Computed values

Cu₇Pu₂ in R3̄m | DFT-r2SCAN | bulk modulus: 106 GPa
ZrLu₂CaN₄ in Cmmm | DFT-r2SCAN | bulk modulus: 182 GPa
Ca₈N in Fm3̄m | DFT-r2SCAN | density: 1.73 g/cm³ | cohesive energy: 2.63 eV/atom | states at Fermi level: 0.727 per eV per atom
Sm2Cr2C3 in C2/m | DFT-r2SCAN | formation energy: -0.3 eV per atom
ZnCaSe₂ in Pmn2₁, (010) surface | DD-RSH-CAM, as a correction to r2SCAN+rVV10 (remark: about 2.3 eV more on a face of like energy) | electron affinity by DD-RSH-CAM: 1.32 eV | ionisation energy by DD-RSH-CAM at the most stable face: 4.35 eV
As₂Te₂Se in R3̄m | G0W0@r2SCAN (with r2SCAN's spin-orbit coupling added) | computed least direct gap by G0W0 with spin-orbit coupling: 0.60 eV | computed excess of the least direct gap over the band gap by G0W0 with spin-orbit coupling: 0.07 eV
Zr₇AgO₁₆ in P1 | PBE0 | computed least direct gap: 3.10 eV | density: 6.12 g/cm³ | energy above competing phases: 139 meV/atom
Al₃₁YSb₁₆P₁₆ in C2, (301̄) surface | DFT-r2SCAN | surface energy: 0.8 J/m²
MoZnSr₂O₆ in I4/m | a search for surface states (r2SCAN) (remark: may differ on a face or cut of like energy) | computed reach of empty surface states into the gap: 0.00 eV | computed reach of filled surface states into the gap: 0.47 eV | computed part of the gap that surface states fill: 0.47 eV
BaSr2V2O8 in R-3m | DFT-r2SCAN | volume: 15 Å³ per atom
Zn₂MgP₂ in P3̄m1 | DFT-r2SCAN | formation energy: -0.5 eV per atom
rock-salt LaP in Fm-3m | r2SCAN+rVV10 | density: 5.09 g/cm³ | energy above competing phases: -237 meV/atom | cohesive energy: 5.71 eV/atom; vs expt.: density 5.22 g/cm³, cohesive energy 1050 kJ/mol (heats of formation)
wurtzite-stannite SnHgAg₂S₄ | r2SCAN+rVV10 | volume: 24 Å³ per atom
β-lutetium pyrosilicate | r2SCAN (on a learned potential's structures, which DFT didn't relax again where its forces were small, with any size correction from that potential's own relaxations) | migration barrier for interstitial Cu along the easiest path: 0.418 eV
Ag7CdCr8Hf8S32 in Fmm2 | DFT-r2SCAN | volume: 20 Å³ per atom
LiRbSe₂O₇ in P1̄ | DD-r2SCANH with spin-orbit coupling | computed band gap: 8.0 eV